Simulation summary

[r²SCAN+rVV10] hydroxylated (101) face of α-cristobalite SiO2 with 4.9 OH nm⁻² present as single silanols, band of the symmetric C-H stretch of CH3 bonded to C (one mode per cell) at the reacting site after the step O-MoCl4* + BEt3 → O-MoEtCl3* + BEt2Cl (earlier: MoCl5 binds at O-H and loses Cl as HCl), simulation cell of 1.6 nm² (remark: the product may have lower forms): bond length averaged over the stretching bonds = 1.097 angstrom, Cartesian interatomic force constant along the bond = 29.1 eV/Å²